DFT results

* GaAlPAs (Pmm2), -1.6% uniaxial strain along [010]: DFT-PBEsol directional harmonic mean hole mass ⟨1/m_h*⟩⁻¹ 0.213 m₀, E_strain 2.175 meV/atom, applied uniaxial stress (σ > 0 for tension) -1.985 GPa
* Pb2WTeO8 (I-4): DFT-PBE directional harmonic mean hole mass ⟨1/m_h*⟩⁻¹ 1.507 m₀